Computed values

compound & space group & theory & result \\
\hline
Ba3 Bi1 Pd8 & R3m & DFT (r2SCAN) & mean atoms-in-molecules (AIM) charge on Ba 1.18 e; mean atoms-in-molecules (AIM) charge on Pd -0.47 e; mean atoms-in-molecules (AIM) charge on Bi 0.21 e \\
FePd5Te & P4/mmm & DFT (r2SCAN) & mean atoms-in-molecules (AIM) charge on Fe 0.85 e; mean atoms-in-molecules (AIM) charge on Pd -0.22 e; mean atoms-in-molecules (AIM) charge on Te 0.26 e \\
Ga6 Mn6 Y1 & Imm2 & DFT (r2SCAN) & mean atoms-in-molecules (AIM) charge on Y 1.64 e; mean atoms-in-molecules (AIM) charge on Mn 0.14 e; mean atoms-in-molecules (AIM) charge on Ga -0.42 e \\
As2 Ga1 Ti5 & I4/mcm & DFT (r2SCAN) & mean atoms-in-molecules (AIM) charge on Ti 1.02 e; mean atoms-in-molecules (AIM) charge on Ga -1.49 e; mean atoms-in-molecules (AIM) charge on As -1.81 e \\
Ac2 Ba1 Mn2 O7 & I4/mmm & r²SCAN+U & mean atoms-in-molecules (AIM) charge on Ba 1.58 e; mean atoms-in-molecules (AIM) charge on Mn 1.76 e; mean atoms-in-molecules (AIM) charge on Ac 2.23 e; mean atoms-in-molecules (AIM) charge on O -1.36 e \\
Ce3 Li1 Na4 O8 & R$\bar{3}$m & r²SCAN+U & mean atoms-in-molecules (AIM) charge on Na 0.87 e; mean atoms-in-molecules (AIM) charge on Li 0.92 e; mean atoms-in-molecules (AIM) charge on Ce 2.21 e; mean atoms-in-molecules (AIM) charge on O -1.38 e \\
Ce1 F6 K1 Rb1 & P$\bar{3}$1c & DFT (r2SCAN) & mean atoms-in-molecules (AIM) charge on Rb 0.93 e; mean atoms-in-molecules (AIM) charge on K 0.91 e; mean atoms-in-molecules (AIM) charge on Ce 2.61 e; mean atoms-in-molecules (AIM) charge on F -0.74 e \\
K2 O6 Rh2 Sn1 & C2/m & DFT (r2SCAN) & mean atoms-in-molecules (AIM) charge on K 0.85 e; mean atoms-in-molecules (AIM) charge on Rh 1.31 e; mean atoms-in-molecules (AIM) charge on Sn 2.43 e; mean atoms-in-molecules (AIM) charge on O -1.12 e \\
Na4CuAuP2 & C2/m & DFT (r2SCAN) & mean atoms-in-molecules (AIM) charge on Na 0.82 e; mean atoms-in-molecules (AIM) charge on Cu -0.02 e; mean atoms-in-molecules (AIM) charge on Au -0.69 e; mean atoms-in-molecules (AIM) charge on P -1.28 e \\
Ni2RhAl3 & P4/mmm & DFT (r2SCAN) & mean atoms-in-molecules (AIM) charge on Ni -1.80 e; mean atoms-in-molecules (AIM) charge on Rh -2.19 e; mean atoms-in-molecules (AIM) charge on Al 1.93 e \\
PbY2O2 & I4/mmm & DFT (r2SCAN) & mean atoms-in-molecules (AIM) charge on Pb -1.23 e; mean atoms-in-molecules (AIM) charge on Y 2.06 e; mean atoms-in-molecules (AIM) charge on O -1.44 e \\
ZrRu3Al2 & P4/mmm & DFT (r2SCAN) & mean atoms-in-molecules (AIM) charge on Zr 1.54 e; mean atoms-in-molecules (AIM) charge on Ru -1.77 e; mean atoms-in-molecules (AIM) charge on Al 1.88 e \\
Ba1 O9 Rb1 Sc1 Si3 & P2$_1$/c & DFT (r2SCAN) & mean atoms-in-molecules (AIM) charge on Rb 0.88 e; mean atoms-in-molecules (AIM) charge on Ba 1.66 e; mean atoms-in-molecules (AIM) charge on Sc 2.20 e; mean atoms-in-molecules (AIM) charge on Si 3.31 e; mean atoms-in-molecules (AIM) charge on O -1.63 e \\
Ru2WGa & Fm-3m & DFT (r2SCAN) & mean atoms-in-molecules (AIM) charge on Ru -0.64 e; mean atoms-in-molecules (AIM) charge on W 0.82 e; mean atoms-in-molecules (AIM) charge on Ga 0.46 e \\
Br2 Cl4 Cs2 Mo1 & I4/mmm & r²SCAN+U+rVV10 & mean atoms-in-molecules (AIM) charge on Cs 0.87 e; mean atoms-in-molecules (AIM) charge on Mo 1.93 e; mean atoms-in-molecules (AIM) charge on Br -0.60 e; mean atoms-in-molecules (AIM) charge on Cl -0.62 e \\
I1 Na1 O6 Pb2 & P2$_1$/c & DFT (r2SCAN) & mean atoms-in-molecules (AIM) charge on Na 0.89 e; mean atoms-in-molecules (AIM) charge on Pb 1.45 e; mean atoms-in-molecules (AIM) charge on I 3.62 e; mean atoms-in-molecules (AIM) charge on O -1.23 e \\